DFT results

| Compound | Space group | System | Theory | Remark | Result |
|---|---|---|---|---|---|
| W2TiMoSi4 | Pmm2, orthorhombic | - | MGGAC | - | density of states N(E) averaged over approximately EF ± 0.4 eV 0.443 states/eV per atom |
| 4H(a)-tantalum(IV) selenide | - | - | optPBE-vdW | - | density of states N(E) averaged over approximately EF ± 0.4 eV 0.677 states/eV per atom |
| TiV2Se6 | - | Bi_{V} in a sheet, 1 out of 6 | DFT (r2SCAN) | - | density of states N(E) averaged over approximately EF ± 0.4 eV 0.382 states/eV per atom; electron spin polarization in an energy window around EF 37.14 %; total spin moment ms of the cell 6.187 μB; maximum atom-resolved spin moment 1.489 μB |
| Ru2Co3Ni2 | R3m, rhombohedral | - | DFT (r2SCAN) | - | density of states N(E) averaged over approximately EF ± 0.4 eV 1.164 states/eV per atom; electron spin polarization in an energy window around EF -35.00 %; maximum atom-resolved spin moment 2.057 μB |
| Pt13Ag3 | Amm2, orthorhombic | Au_{Ag} (next to 1 Ag and 11 Pt), 1 out of 6 | HISS | - | density of states N(E) averaged over approximately EF ± 0.4 eV 0.786 states/eV per atom |
| Sr5Ge3 | I4/mcm, tetragonal | La_{Sr} (4-fold site), La doping level: 10% | TM | doubtful: the average over energy may be far from the value at the Fermi level itself, and can even change the other way | density of states N(E) averaged over approximately EF ± 0.4 eV 0.414 states/eV per atom |
| CsRbCd2Sb2 | P4mm | In substituting for Cd, 1 in 8 | DFT (LDA) | - | density of states N(E) averaged over approximately EF ± 0.4 eV 0.116 states/eV per atom |
| K8Na3Tl13 | R-3m | Ba substituting for K (12-fold site), 1 in 8 | DFT (PBEsol) | - | density of states N(E) averaged over approximately EF ± 0.4 eV 0.318 states/eV per atom |
| Ti5Te | Cmmm, orthorhombic | neutral Va_{Ti} (site 3 of 3), 36-atom supercell | r2SCAN+rVV10 | - | density of states N(E) averaged over approximately EF ± 0.4 eV 1.172 states/eV per atom |
| SrCa3Au4 | P4/mmm, tetragonal | neutral Va_{Ca} (site 2 of 3), 32-atom supercell | hybrid DFT (HSE06) | - | density of states N(E) averaged over approximately EF ± 0.4 eV 0.531 states/eV per atom |
| Mn2CoAl3 | P4/mmm, tetragonal | neutral Va_{Co}, 24-atom supercell | DFT (LDA) | - | density of states N(E) averaged over approximately EF ± 0.4 eV 0.569 states/eV per atom; electron spin polarization in an energy window around EF -27.50 %; total spin moment ms of the cell 20.28 μB; maximum atom-resolved spin moment 2.760 μB |
| BaTiH4 | R-3m, rhombohedral | neutral Va_{Ba}, 42-atom supercell | DFT (r2SCAN) | doubtful: the cells may differ in a second way, such as a distortion that only some of them made, so their differences needn't come from the stated change | density of states N(E) averaged over approximately EF ± 0.4 eV 0.100 states/eV per atom |
| BaMg2AgGe | I4mm | - | DFT (PBEsol) | - | density of states N(E) averaged over approximately EF ± 0.4 eV 0.453 states/eV per atom |
| SrLa2Bi9 | P4/mmm, tetragonal | - | DFT (PBEsol) | - | density of states N(E) averaged over approximately EF ± 0.4 eV 0.532 states/eV per atom |
| SrAuAl4Ge2 | R-3m, rhombohedral | neutral Au_{Ge}, 32-atom supercell | DFT (r2SCAN) | - | density of states N(E) averaged over approximately EF ± 0.4 eV 0.221 states/eV per atom |
| YPtPdIn | P-3m1, trigonal | neutral Va_{Pt}, 32-atom supercell | DFT (PBEsol) | - | density of states N(E) averaged over approximately EF ± 0.4 eV 0.536 states/eV per atom |
| CaYO4 | Cm, monoclinic | - | DFT (PBEsol) | - | density of states N(E) averaged over approximately EF ± 0.4 eV 0.798 states/eV per atom |
| Sc3ZrSn2N2 | P3m1, trigonal | - | hybrid DFT (HSE06) | - | density of states N(E) averaged over approximately EF ± 0.4 eV 0.324 states/eV per atom |
| Sn3Ge5Si4 | Pm, monoclinic | B_{Si} (next to 3 Ge and 1 Si), B doping level: 12.5% | DFT (LDA) | - | density of states N(E) averaged over approximately EF ± 0.4 eV 0.130 states/eV per atom |
| RhCo5Pt2 | I4/mmm, tetragonal | neutral Va_{Pt}, 32-atom supercell | DFT (r2SCAN) | - | density of states N(E) averaged over approximately EF ± 0.4 eV 0.876 states/eV per atom; electron spin polarization in an energy window around EF -63.36 %; total spin moment ms of the cell 45.57 μB; maximum atom-resolved spin moment 2.076 μB |
| TaNi | P4/nmm, tetragonal | - | optB88-vdW | - | density of states N(E) averaged over approximately EF ± 0.4 eV 0.564 states/eV per atom |
| Hf3Ge2 | P4/mbm, tetragonal | vanadium replacing germanium, 1 out of 12 | DFT (LDA) | - | density of states N(E) averaged over approximately EF ± 0.4 eV 0.693 states/eV per atom |
| LaPd2Sb2 | Cmme | - | rev-vdW-DF2 | - | density of states N(E) averaged over approximately EF ± 0.4 eV 0.387 states/eV per atom |
| Fe11Si5 | Pm-3m, cubic | - | AM05 | - | density of states N(E) averaged over approximately EF ± 0.4 eV 0.831 states/eV per atom; electron spin polarization in an energy window around EF 30.06 %; maximum atom-resolved spin moment 2.566 μB |